DFT results

ReAl6 in Cmcm, averaged over orientations, single crystal with fully diffuse surfaces / r²SCAN + a Boltzmann size-effect model (remark: not checked against measurements; its bulk resistivity comes from a calculation that missed its lab check) / film resistivity ρ at t = 5 nm, T = 295 K 89.8 micro-ohm cm / film resistivity ρ at t = 10 nm, T = 295 K 72.5 micro-ohm cm / film resistivity ρ at t = 20 nm, T = 295 K 63.6 micro-ohm cm / film resistivity ρ at t = 50 nm, T = 295 K 58.5 micro-ohm cm
a-SiO2 with a low mass density, one Kr atom, at one cell's bottleneck, in a ring of 10 Si and 10 O atoms, centred 2.87 Å from the nearest atom of the undisturbed glass, closest contact Kr to O 3.01 Å / r²SCAN on r²SCAN+rVV10 geometries (remark: not checked against measurements; the glass is a bond-switching model) / percolation barrier for permeation through the glass, measured from the free gas 0.24 eV / bottleneck energy of the easiest diffusion path through the glass, relative to the most stable site 0.33 eV
COH* → OH* + C* on Mo(111) / RPBE//rev-vdW-DF2 / energy barrier for the surface reaction from the adsorbed initial state 0.28 eV
bare W(110), inhibitor layer of p-toluidine (bound by toluidine → C7H8N* + ½ H2), 1.48 nm² cell / optB88-vdW//r²SCAN+rVV10 (remark: r2SCAN+rVV10 missed its lab check on layers' densities and losses) / reaction energy per additional molecule on increasing the coverage from 0 to 0.7 nm⁻² -2.75 eV / reaction energy per additional molecule on increasing the coverage from 0.7 to 1.3 nm⁻² -2.61 eV / reaction energy per additional molecule on increasing the coverage from 1.3 to 2 nm⁻² -1.46 eV / reaction energy per additional molecule on increasing the coverage from 2 to 2.7 nm⁻² 0.78 eV
baddeleyite-type HfO2, Co interstitial, net spin 2 μB at charge +1 and 1 μB at charge 0, in a metastable form at charge 0 / hybrid DFT (HSE06) (remark: such barriers missed their lab check, and real ones can be far lower) / classical electron-capture energy barrier from the crossing of the configuration-coordinate curves, initial charge +1 0.00 eV / Marcus barrier for electron capture in charge state +1 0.00 eV
amorphous Si3N4 film surface with NH2 and NH site densities of 4.3 and 4.3 nm⁻², respectively, tricarbonyl(trimethylenemethane)ruthenium adsorbed on a full inhibitor layer of HCOOH (bound by HCOOH + NH2* → CHO2* + NH3; 4.3 per nm²), 1.16 nm² cell / transition-state theory on optB88-vdW//r²SCAN+rVV10 (remark: not checked against measurements; one patch of a glass that a learned potential made; the slab has a lower form; with estimated vibrations) / Arrhenius parameter Ea of molecular desorption at 250 °C 0.68 eV / common logarithm of k_des in s⁻¹ for the molecularly adsorbed species leaving intact at 150 °C 9.4 / common logarithm of k_des in s⁻¹ for the molecularly adsorbed species leaving intact at 250 °C 11.0 / common logarithm of k_des in s⁻¹ for the molecularly adsorbed species leaving intact at 350 °C 12.0
non-crystalline InGaZnO4, Zn atom (bonded to 4 O; 3.89 Å from the defect) at an O vacancy holding two H (charge 0; as two H on metals; the missing O was bonded to 2 Ga and 1 Zn; nearest metals Ga at 1.7 Å, Ga at 1.9 Å, Zn at 2.0 Å, Zn at 3.8 Å and In at 3.9 Å) / LAK on r²SCAN geometries (remark: such values missed their lab check; a learned potential made the glass) / ⁶⁷Zn quadrupole coupling constant (C_Q) 17.0 MHz
cubic In2O3, complex formed by the In vacancy and Mg replacing In, charge 0, spin 1, on the In site with 6 O at a mean 2.18 Å and the In site with 6 O at a mean 2.19 Å, about C1 symmetry, nucleus: In with 5 O at 2.09 to 2.16 Å, 3.71 Å from the atom with the most spin / PBEsol on HSE06 geometries (remark: the isotropic part lacks core polarization) / ¹¹⁵In isotropic hyperfine constant -5.39 MHz / ¹¹⁵In dipolar hyperfine coupling T (A∥ = A_iso + 2T) 0.94 MHz